Calculated properties

At the PBEsol level, the (10-10) surface of Ca3PdGa3Ge2 in P-62m (6.0 Å film) shows a N(E) within ~0.2 eV of EF of 0.885 states/eV per atom.
According to r²SCAN, a (100) slab of YHf₂Zr₃N₆ (yttrium hafnium zirconium nitride) in #12 (6.9 Å slab) has a N(E) within ~0.2 eV of EF of 0.253 states/eV per atom.
According to LDA, intermetallic ScPt₂In in #123 has a N(E) within ~0.2 eV of EF of 0.459 states/eV per atom and an average band velocity magnitude at EF of 5.370 10⁵ m/s.
At the PBEsol level, intermetallic CrRh₃ in #221 shows a N(E) within ~0.2 eV of EF of 0.904 states/eV per atom, an average band velocity magnitude at EF of 4.953 10⁵ m/s, a spin polarization near EF of 39.43 % and a largest single-site spin moment (m_max) of 1.672 μ_B.
According to PBEsol, the intermetallic NiAuAgIn₂ (112̄0) surface in #156 (8.8 Å slab) (remark: doubtful) has a N(E) within ~0.2 eV of EF of 0.518 states/eV per atom.
At the GAM level, a slab cut parallel to the (112̄0) plane of Ge₄C (thickness ≈ 7 Å, indexed as {110} in the underlying cubic cell) shows a N(E) within ~0.2 eV of EF of 0.362 states/eV per atom.
At the MVS level, MgYAlGe₂ (magnesium yttrium aluminum germanide) in #156 shows a N(E) within ~0.2 eV of EF of 0.088 states/eV per atom.
According to r²SCAN, the intermetallic Sc₂NiIn₂Sn₄ (100) surface in #65 (8.5 Å slab) has a N(E) within ~0.2 eV of EF of 0.612 states/eV per atom.
At the PBEsol level, the Sc₆PAs₅ (010) surface in #12 (5.7 Å slab) shows a N(E) within ~0.2 eV of EF of 0.505 states/eV per atom.
At the r²SCAN level, the (11-20) surface of UCuGa in P63/mmc (9.1 Å film) shows a N(E) within ~0.2 eV of EF of 1.040 states/eV per atom, a spin polarization near EF of 43.68 % and a largest single-site spin moment (m_max) of 2.607 μ_B.
At the HSE06 level, a (112̄0) slab of TaSnSe₂ (tantalum tin selenide) in #194 (8.5 Å slab) (remark: doubtful) shows a N(E) within ~0.2 eV of EF of 0.264 states/eV per atom.
According to r²SCAN, the intermetallic V₂Mo₂Al₃ (0001) surface in #166 (6.1 Å slab) has a N(E) within ~0.2 eV of EF of 0.822 states/eV per atom.
At the HSE06 level, a (100) slab of NbMoO₄ (niobium molybdenum oxide) in #119 (7.9 Å slab) shows a N(E) within ~0.2 eV of EF of 0.170 states/eV per atom.
According to PBEsol, a (001) slab of MnNiGe (manganese nickel germanide) in #62 (7.0 Å slab) has a N(E) within ~0.2 eV of EF of 0.723 states/eV per atom, a spin polarization near EF of -19.29 % and a largest single-site spin moment (m_max) of 3.492 μ_B.
At the OFR2 level, La₃PdGa₃Ge₂ (lanthanum palladium gallium germanide) in #189 shows a N(E) within ~0.2 eV of EF of 0.431 states/eV per atom.
According to r²SCAN, the (001) surface of SrZn in Pnma (12.4 Å film) (remark: doubtful) has a N(E) within ~0.2 eV of EF of 0.828 states/eV per atom.
According to optB88-vdW, the intermetallic Ta₃Mo₄ (001) surface in #139 (11.2 Å slab) has a N(E) within ~0.2 eV of EF of 1.556 states/eV per atom.
At the r²SCAN level, the intermetallic Ti₂Nb (001) surface in #139 (17.5 Å slab) shows a N(E) within ~0.2 eV of EF of 1.663 states/eV per atom.
At the HSE06 level, a slab cut parallel to the (100) plane of YPdBC (roughly 9 angstroms thick, using the ordered phase's crystallographic axes) shows a N(E) within ~0.2 eV of EF of 0.165 states/eV per atom.
According to TM, VPdS₂ (vanadium palladium sulfide) in #187 has a N(E) within ~0.2 eV of EF of 0.614 states/eV per atom and an average band velocity magnitude at EF of 2.919 10⁵ m/s.
At the SOGGA level, Y₃AsS₂ in #164 shows a N(E) within ~0.2 eV of EF of 0.378 states/eV per atom.
At the WC level, the Sc₅SeS₅ (010) surface in #2 (5.5 Å slab) shows a N(E) within ~0.2 eV of EF of 0.376 states/eV per atom.
At the BEEF-vdW level, a (110) slab of Ca₂Cr₃O₈ (calcium chromium oxide) in #12 (15.3 Å slab) shows a N(E) within ~0.2 eV of EF of 0.421 states/eV per atom, a spin polarization near EF of 100 % and a largest single-site spin moment (m_max) of 2.301 μ_B.
According to HSE06, the intermetallic SrZn₂InGa (100) surface in #107 (6.6 Å slab) (remark: doubtful) has a N(E) within ~0.2 eV of EF of 0.364 states/eV per atom.